Computed values

According to HSE06, Ta incorporated on the Si sublattice (Ta_Si) in 4H-SiC (No. 186) (4H polytype, charge 0, spin 1/2, on the quasi-cubic site of Si, about C1 symmetry, nucleus: Si with 4 C at 1.85 to 1.89 Å, 3.18 Å from the atom with the most spin, mean of 2 alike) (remark: not fully relaxed; the isotropic part lacks core polarization) has an isotropic ²⁹Si hyperfine parameter A_iso of -29.8 MHz and an anisotropic HF interaction constant b for ²⁹Si (defined by A∥ = a + 2b) of -1.55 MHz.
According to DD-PBE0 on HSE06 geometries, Au incorporated on the Al sublattice (Au_Al) in 2H-AlN (charge +2, spin 1, about C3v symmetry, nucleus: Au with 4 N at 2.07 to 2.10 Å, part of the defect, 2.09 Å from the atom with the most spin) (remark: transition-metal guests' couplings missed their lab check; the orbital term is left out, and may be large) has a ¹⁹⁷Au isotropic hyperfine coupling constant of -98.6 MHz and an axial hyperfine constant b of the ¹⁹⁷Au nucleus (where A∥ = a + 2b) of -14.5 MHz.
According to HSE06, the H–Ga complex (H_i–Ga_Mg) in rock-salt MgO (charge -1, spin 1/2, about C3v symmetry, nucleus: O with 6 Mg at 2.03 to 2.19 Å and 1 H at 2.09 Å, 3.7 Å from the atom with the most spin) (remark: this charge is never the stable one) has an a_iso(¹⁷O) of -22.3 MHz, a ¹⁷O dipolar hyperfine coupling T (A∥ = a_iso + 2T) of -3.86 MHz, a ¹⁷O quadrupolar coupling constant CQ of 1.02 MHz, an asymmetry parameter η of 0.00, an integrated spin magnetization in the atom's Voronoi volume of 0.023 electrons and a Ns↑ − Ns↓ in the atom's PAW sphere of 0.003 electrons.
According to r2SCAN, interstitial C at the coincidence interface of tetragonal MoSi2(110) with O-terminated α-quartz SiO2(0001) (Γ = 1/1.59 atoms/nm², 9:7 interface supercell, twisted by 19°, SiO2 lattice strained 4.4% and 4%) (remark: not checked against measurements; an idealized interface, with no sites tried inside the SiO2; the partner has distorted) has a most negative segregation energy from an interstitial site in bulk MoSi2 (negative if segregation is favoured) of -4.53 eV.
According to r2SCAN+rVV10, a 6-atom Pt cluster on Rh(111) (unreacted with the surface) (remark: this method missed its lab check; a larger cell may hold a lower, longer shape; the program warned about an electronic state; the slab's magnetism may be an artefact) has an energy change on going from the flat-lying to the heaped or upright form of 1.25 eV.
According to r2SCAN, the Y–Ti complex (Y_Hf–Ti_Hf) in HfZrO4 (No. 7) (polar orthorhombic phase, Hf and Zr in alternate (001) planes, charge -1, atom: Ti with 7 O at 1.82 to 2.50 Å, part of the defect) has a ground-state partial charge on titanium from Bader analysis of 2.31 e.
At the r2SCAN+rVV10 level, a single Re adatom supported on a MoTe2 monolayer sheet (remark: this method missed its lab check on metal adatoms; one such structure, met by chance) shows a ΔE_ads relative to the free atom, after incorporation into or rearrangement of the surface of -4.787 eV.
At the r2SCAN level, an O atom (bonded to 2 In and 1 Zn; 3.83 Å from the defect) at interstitial H (charge -1; as a hydroxyl; nearest metals Zn at 2.5 Å, In at 2.8 Å, Zn at 2.9 Å, Zn at 3.1 Å and In at 3.1 Å) in a-In-Zn-O (cation ratio In:Zn = 1:2) (remark: not checked against measurements; a learned potential made the glass; it may ionize in a larger cell; metals trap two of the electrons, and in HSE06 such forms are almost never as stable as charge +1; without the cell's charged background, about 0.2 eV higher per unit of positive charge; with the core hole its sign may differ) shows a ΔEB(O 1s, initial state) with respect to the pristine-film O average of -0.41 eV and a defect-induced initial-state shift in the O 1s binding energy of the same atom of 0.06 eV.
According to HSE06, the vacancy–Si complex (V_In–Si_In) in zinc-blende InP (charge -1, spin 1/2, about C1 symmetry, nucleus: P with 4 In at 2.56 to 2.57 Å, 4.09 Å from the atom with the most spin) (remark: the isotropic part lacks core polarization) has a smallest-magnitude principal value of the ³¹P hyperfine tensor of 16.2 MHz, a middle principal phosphorus-31 HFC value by magnitude of 16.8 MHz and a largest-magnitude principal value of the ³¹P hyperfine tensor of 62.2 MHz.
According to r2SCAN+rVV10, a neutral Mg atom on Ga's site in clean GaSb(110) surface (slab model with a 1.58 nm² lateral cell) has a bond-averaged d(Mg–host) for Mg in the surface atomic layer of 2.77 Å, a mean Mg–host bond length with Mg one atomic layer below the topmost layer of 2.81 Å, a mean Mg–host bond distance with Mg in the 3rd atomic layer of 2.75 Å, a fourth-layer mean Mg–host bond length of 2.74 Å and an average Mg–host bond length for Mg in the sixth atomic layer of 2.73 Å.
At the r2SCAN ΔSCF level, the O atom (of those within 4 Å) whose 1s level changes most at an O vacancy (charge +2) in amorphous mixed oxide of indium, gallium and zinc in the atomic proportions 10:1:1 (remark: not checked against measurements; a learned potential made the glass; without the cell's charged background, about 0.2 eV higher per unit of positive charge; some sites aren't minima in HSE06; some sites include a lasting rearrangement of the glass) shows an O 1s BE shift vs. the defect-free film's O mean (average of the 10 sites with 4 In as bonded neighbors) of 0.28 eV.
According to PBEsol on HSE06 geometries, N on B's site in h-BN (P63/mmc) (at the measured lattice, charge +1, spin 1/2, about D3h symmetry, nucleus: B with 3 N at 1.42 to 1.48 Å, 2.5 Å from the atom with the most spin, mean of 6 alike) has an isotropic hyperfine parameter a for ¹¹B of -2.78 MHz, an A_dip(¹¹B) (A∥ = A_iso + 2A_dip) of 0.58 MHz, a CQ(¹¹B) of 3.12 MHz and an integrated spin magnetization in the atom's Voronoi volume of 0.015 electrons.
According to r2SCAN, an O atom (bonded to 2 Ga and 1 Zn; 3.50 Å from the defect) at an O vacancy holding one H (charge -1; as H on metal; the missing O was bonded to 3 Ga and 1 Zn; nearest metals Ga at 1.5 Å, Ga at 1.8 Å, Zn at 2.2 Å, Ga at 2.4 Å and Zn at 3.4 Å) in amorphous mixed oxide of indium, gallium and zinc in the atomic proportions 1:4:1 (remark: such values missed their lab check; a learned potential made the glass; it may ionize in a larger cell; metals trap two of the electrons, and in HSE06 such forms are almost never as stable as charge +1) has a ¹⁷O quadrupole coupling C_Q (eQV_zz/h) of -4.99 MHz and an electric field gradient asymmetry parameter of 0.79.
At the r2SCAN-D4//ωB97X-D3(BJ) level, the gas-phase dissociative ionization e⁻ + BCl2(hmds) → BCl(hmds)⁺ + Cl + 2 e⁻ (hmds: bis(trimethylsilyl)amido) (remark: not checked against measurements) shows a minimum energy thermochemically required for the reaction at 0 K of 10.25 eV.
According to HSE06 on r2SCAN geometries, an O atom (bonded to 2 In and 1 Ga; 3.33 Å from the defect) at an O vacancy (charge 0; the missing O was bonded to 2 In and 2 Ga; nearest metals Ga at 1.7 Å, In at 2.3 Å, Ga at 2.4 Å, In at 2.5 Å and Ga at 3.5 Å) in amorphous In-Ga oxide (In:Ga = 3:1) (remark: such values missed their lab check; a learned potential made the glass; the structure isn't a minimum in HSE06; it may ionize in a larger cell) has a ¹⁷O quadrupole coupling C_Q (eQV_zz/h) of 6.66 MHz.
According to r2SCAN ΔSCF on r2SCAN+rVV10 geometries, a Cl atom (bonded to Ir of the surface) of reacted SOCl2 (split into ClOS (on Ir and O) and Cl (on Ir)) on Ir(111), with a quarter layer of O in fcc hollows (2×2) (coverage 0.98 per nm²) (remark: other products may be lower) has a Cl 2p3/2 binding energy (referenced to the Fermi level, calibrated to one measured line) of 197.51 eV.